First-principles data

When the first transition state in the aqueous cleavage of the Si-O bond of Si(OH)3-OPO(OH)2 (a cluster model of phosphosilicate glass) by OH⁻ (3 further explicit waters, etchant at 1 mol/L, associative path; at this point: Si-O forms and H transfer) is calculated with ωB97M-V/SMD//B3LYP-D4, the bond order (Wiberg) of the Si–O linkage to the departing fragment is 0.59, the IAO charge on the central Si atom is 1.88 e, the IAO charge on the leaving O is -0.99 e and the Wiberg index of the developing Si···O bond is 0.46.
We ran r²SCAN+rVV10//rev-vdW-DF2 on the reaction CH2CCC* → CH2C* + C2* on Ni/Si-terminated NiSi(111) (remark: not checked against measurements) and found that its ΔE of reaction with adsorbates at infinite separation is 0.47 eV.
We ran harmonic transition-state theory on RPBE//rev-vdW-DF2 on the elementary step Zn(C2H5)(acac)* → Zn(C2H5)* + acac* over the Cu(111) slab (acac: acetylacetonate) and found that its log10 of the site-normalized backward rate constant in s⁻¹ at unit coverages, 300 °C is 10.5 and its log10 of the reactive sticking coefficient at 300 °C is -12.5.
When the F-for-O substitution in amorphous Ga-Zn oxide with 1 Ga to every 2 Zn (O site, d(O–Zn) = 1.96, 1.97, 1.99, 2.00 Å in the pristine structure) is calculated with HSE06 (relaxed in HSE06) (remark: a learned potential made the glass; not checked against measurements; one site in one model), the O vacancy filling energy relative to ½F2 (q = 0 empty, q = +1 filled, E_F at the CBM, negative if exothermic) is -4.05 eV and the O vacancy filling energy relative to ½F2 (q = +2 empty, q = +1 filled, E_F at the CBM, negative if exothermic) is -4.98 eV.
We ran ωB97M-V//ωB97X-D3(BJ) on the gas-phase dissociation ZnCl2(SMe2)⁺ (in loosely held pieces) → ZnCl(SMe2) + Cl⁺ (remark: not checked against measurements) and found that its dissociation energy at 0 K is 8.63 eV.
We ran r²SCAN ΔSCF on r²SCAN+rVV10 geometries on an F atom (bonded to 3 Mo of the surface; one of 3 alike) of reacted NF3 (split into N (on Mo) and 3 × F (on Mo)) on adsorbate-free Mo(110) (surface concentration Γ = 0.89 nm⁻²) (remark: not checked against measurements; other products may be lower) and found that its F 1s binding energy shift relative to F bonded to N in gas-phase NF3 (work function of the adsorbate-free surface added) is -5.43 eV, its initial-state F 1s chemical shift referenced to N-bonded F in the free NF3 molecule, after adding the surface's pre-adsorption work function is -1.55 eV and its final-state term of ΔBE(F 1s) vs. F bonded to N in gas-phase NF3, after adding the work function Φ of the adsorbate-free surface is -3.88 eV.
When the Σ13 (510)[001] symmetric tilt grain boundary in CsCl-type IrAl is calculated with r²SCAN + Landauer transport (remark: this method missed its lab check on pure metals' clean boundaries; the boundary changed form in its last relaxation; may not be converged), the area-normalized resistance is 6.98 fΩ m², the R̄ is 69.1 % and the Landauer–Büttiker conductance per unit area is 0.09898 ×10¹⁵ S/m².
When interstitial Si in α-Al2O3 (R-3c) (charge +4, no free-carrier scattering, 1e20 defects/cm³) is calculated with r²SCAN + T-matrix and Boltzmann transport (remark: this method missed its lab check on dopants that give free carriers; the defect's scattering is probably a little low), the average rate of phonon scattering by defects at 2 THz is 2.8 ns⁻¹, the average rate of phonon scattering by defects at 3 THz is 14 ns⁻¹, the average rate of phonon scattering by defects at 4 THz is 47 ns⁻¹, the average rate of phonon scattering by defects at 6 THz is 340 ns⁻¹, the average rate of phonon scattering by defects at 8 THz is 260 ns⁻¹ and the average rate of phonon scattering by defects at 12 THz is 280 ns⁻¹.
We ran r²SCAN+rVV10 on a surface Ru atom (bonded to 9 Ru, and to N of the adsorbate; level with the adsorbate-free surface's top heavy atom; one of 2 alike) beside the adsorbed product of the step NMe2* → MeN=CH2* + H* (earlier: NMe2 is adsorbed alone) on adsorbate-free Ru(0001) (surface concentration Γ = 0.99 nm⁻²) (remark: the product may have lower forms) and found that its Ru-Ru bond length (min) is 2.59 Å, its Ru-Ru bond length (max) is 2.77 Å and its r(Ru_surf–N_ads) is 2.09 Å.
When an isolated system of one neutral arsenic atom and one neutral krypton atom (pair energy minus the sum of the isolated-atom energies, lowest state found) is calculated with scalar-relativistic PBE0 (remark: not checked against measurements), the interaction potential at an internuclear distance of 3.5 Å is 0.051 eV and the interaction potential at an internuclear distance of 3.75 Å is 0.017 eV.
When interstitial H in amorphous In-Zn oxide (In:Zn = 5:1) (charge -1, as a hydroxyl whose O is bonded to In at 2.19 Å, Zn at 2.24 Å, In at 2.27 Å, with the next O 1.77 Å from H) is calculated with r²SCAN (remark: a learned potential made the glass; this method's wavenumbers just missed their lab check), the calculated harmonic O-H stretch frequency is 3199 1/cm, the oxygen–hydrogen bond length is 0.991 Å and the H Bader charge is 0.58 e.
When polar orthorhombic (Pca21) ZrO2 with Gd on 6.25% of the cation sites and compensating vacancies on 1.56% of the O sites ((111) film at -2% biaxial strain, one quasi-random Zr30Gd2O63 cell, uniform polarization reversal through the tetragonal structure) is calculated with HSE06 on r²SCAN+rVV10 geometries (remark: the polar phase is strongly distorted; 4f levels left out), the calculated E_gap (at the transition state) is 5.25 eV.
When the gas-phase reaction MoBr4 + H2 → MoHBr3 + HBr is calculated with PBE0-D3(BJ) (remark: not checked against measurements), the ΔrH(298 K) is 110.1 kJ/mol and the ΔrS(298 K, 1 bar) is 45 J/(mol K).
We ran CCSD(T)//ωB97X-D3(BJ) on ion-pair production in the gas phase (e + HOF → H⁺ + OF⁻ + e) (remark: not checked against measurements) and found that its thermochemical reaction threshold ΔE(0 K) is 15.57 eV.
We ran LC-ωPBE-D3(BJ)/SMD//B3LYP-D4 on the reaction of H3O⁺(aq) with the low-k SiOCH model cluster Si(CH3)(OH)2-OSi(OH)3 that hydrolyzes the Si–O bond (microsolvated by 3 extra waters, 1 mol/L etchant, associative route) (remark: this method missed its lab check; the change with temperature is unreliable; probably too high, as the hydronium must stay beside the bond) and found that its log10 of the Eyring rate constant per bond (s⁻¹) at 80 °C and 1 M etchant is -4.0 and its log10 of the Eyring rate constant per bond (s⁻¹) at 160 °C and 1 M etchant is -2.8.
We ran r²SCAN on an In atom (neighbours O at 2.05, 2.09, 2.12, 2.18 and 2.19 Å; nearest metal Ga at 3.12 Å; 4.66 Å from the defect) at an O vacancy (charge +1; the missing O was bonded to 3 Ga; nearest metals Ga at 1.8 Å, Ga at 2.5 Å, Ga at 2.7 Å, In at 3.0 Å and Ga at 3.3 Å) in amorphous ternary oxide containing indium and gallium in a mole ratio of 1 to 1 (remark: not checked against measurements; a learned potential made the glass; it may ionize in a larger cell; this method's Ga and In couplings were 30 to 70% too small in two measured radicals; the isotropic part lacks core polarization; this form is never the stable one in HSE06) and found that its isotropic part of the ¹¹⁵In hyperfine tensor is 190 MHz, its A_min(¹¹⁵In) (hyperfine principal value of smallest magnitude) is 187 MHz, its ¹¹⁵In A-tensor principal value (middle by absolute value) is 187 MHz and its largest-magnitude principal value of the ¹¹⁵In hyperfine tensor is 196 MHz.
When gaseous RuF2(CO)4 (name: tetracarbonyldifluororuthenium) is calculated with ωB97X-D3(BJ), the energy of zero-point vibrations is 1.049 eV.
When an Os-on-Si substitution (OsSi) in 4H-SiC (Si k-site, spin moment 1 μB at q = +1, 0 μB at q = 0, not the ground-state structure at q = 0 but a metastable one) is calculated with r²SCAN, the configuration-coordinate difference ΔQ between the q = +1 and q = 0 equilibrium geometries is 0.51 amu^½ Å and the largest atomic displacement between the +1 and 0 charge states is 0.03 Å.
We ran HSE06 + Boltzmann transport with a constant relaxation time on cubic LaIr2 (Fd-3m) (r2SCAN-optimized geometry) (remark: the same calculation in r2SCAN missed its lab check on Hall coefficients for a constant mean free path) and found that its low-field Hall coefficient R_0 at T = 295 K is -8.64 ×10⁻¹⁰ m³/C.
When an isolated pair of neutral Br and Cd atoms (lowest electronic state found) is calculated with scalar-relativistic r²SCAN, the HOMO level at 1.3 Å separation is -3.79 eV, the HOMO level at 1.4 Å separation is -4.04 eV, the HOMO level at 1.5 Å separation is -4.26 eV, the HOMO level at 1.6 Å separation is -4.46 eV, the HOMO level at 1.8 Å separation is -4.81 eV and the HOMO level at 2 Å separation is -5.14 eV.
When Ag on Nb's site at the 1/2⟨111⟩ screw dislocation in Nb (Im-3m) (Burgers vector 1/2⟨111⟩, line along ⟨111⟩, one defect per 8.5 Å of line) is calculated with PBEsol, the nearest-neighbor distance of Ag in the bulk is 2.85 Å and the Löwdin atomic charge on Ag (bulk) is 0.60 e.
When the dissociative (e,2e) ionization of gas-phase Pt(CO)3(NH3) to CO⁺ and neutral Pt(CO)2(NH3) is calculated with ωB97M-V//ωB97X-D3(BJ) (remark: not checked against measurements), the thermochemical reaction threshold ΔE(0 K) is 14.88 eV.
When CHC(O)CHC(C)O/Rh(211) is calculated with r²SCAN+rVV10//rev-vdW-DF2 (remark: the same calculation in rev-vdW-DF2 missed its lab check; the slab's lower magnetic state isn't used), the formation energy relative to CH4(g), H2O(g) and H2(g) is 6.27 eV.
When a S-on-O substitution (SO) in monoclinic InGaZnO4 (P2/m) (cation-ordered structure, O site coordinated by 2 Ga + 2 Zn, average distance 2.03 Å, total magnetic moment 1 μB for q = +1 and 0 μB for q = 0, metastable configuration for q = 0) is calculated with r²SCAN + one-dimensional multiphonon theory with HSE06 coupling (remark: one charge is never the lowest (negative U); from an extrapolated curve; such values missed their lab check badly, and real capture can be far faster), the hole capture cross-section σ_p at 300 K via direct multiphonon emission, defect charge q = 0 before capture is 7e-16 cm².
When a C atom (bonded to 2 O and C, and to O of the surface) of intact adsorbed acetic acid on hydroxylated w-ZnO(0001) with a bridging OH coverage of 5.6 nm⁻² (surface concentration Γ = 0.92 nm⁻²) is calculated with HSE06 ΔSCF on r²SCAN+rVV10 geometries (remark: not checked against measurements; the slab has an unscreened polarization field; at best metastable, as a reacted form is lower; a bond of the surface opens), the C 1s core-level shift with respect to C bound to 2 O and another C in gaseous AcOH is -3.35 eV.
We ran r²SCAN ΔSCF on r²SCAN+rVV10 geometries on an Al atom (bonded to 3 F, and to O of the surface) of intact adsorbed AlF3 on α-cristobalite SiO2(101) surface with 4.9 single silanol groups per nm² (surface concentration Γ = 0.61 nm⁻²) (remark: its lab check passed, but had no case like this; its calibration, in a metal, may not carry over) and found that its Al 2p3/2 core ionization energy (relative to the vacuum level of the surface with no adsorbate, calibrated using one experimental peak) is 81.19 eV.
We ran G0W0@r²SCAN + r²SCAN relaxation energies on Mo in an interstitial position (Mo_i) in monoclinic ordered Ga0.125Al0.875N (Cm) (ordered alloy) (remark: a lower state may be missing; less sure for a partly filled d or f shell; a charge may not be stable; the host's gap may be too narrow; not converged with the cell's size; not checked against measurements) and found that its ε(-1/0) − E_v is 5.55 eV and its ε(-2/-1) − E_v is 5.47 eV.
When Ga on Si's site next to interstitial Fe in diamond cubic Si (Fd-3m) (charge +1, spin 2, about Cs symmetry, nucleus: Si with 4 Si at 2.35 to 2.42 Å and 1 Fe at 2.46 Å, 2.46 Å from the atom with the most spin, mean of 2 alike) is calculated with DD-PBE0 on HSE06 geometries, the N↑ − N↓ in the atom's Voronoi cell is 0.062 electrons.
When the gas-phase dissociation TeH(SMe) → Te(SMe) + H is calculated with CCSD(T)//ωB97X-D3(BJ) (remark: not checked against measurements), the bond dissociation energy D_0 is 2.55 eV.
When HfO2:Y,Si (P21/c monoclinic), Y on 6.25% and Si on 3.12% of cation sites, compensating vacancies on 1.56% of O sites (unstressed, disorder represented by a single Hf29Y2SiO63 quasirandom cell) is calculated with LDA (remark: not checked against measurements), the relative energy (polar Pca2_1 phase = 0) is -35.0 meV per formula unit.
When O in an interstitial position (O_i) in bcc Ta (at the global minimum of its migration energy profile) is calculated with r²SCAN (remark: the same calculation in PBEsol missed its lab check), the trace of the relaxation volume tensor is 6.4 Å^3.
We ran rev-vdW-DF2 on a 5-layer stack of BN in Ab Bc Ca Ab Ca stacking (stacking notation starts at the bottom, capitals mark anions) (remark: not checked against measurements) and found that its absolute VBM position (referenced to the vacuum above) is -5.755 eV and its conduction band minimum relative to the top vacuum level is -1.772 eV.